Calculated properties

Compound & Symmetry & Method & Excess enthalpy over a mechanical mixture of I-4 Zn5SeTe4 and I-4 Hg5SeTe4 [meV per atom] \\
\hline
Zn2Hg3SeTe4 & C2 & PBEsol & 4.665 \\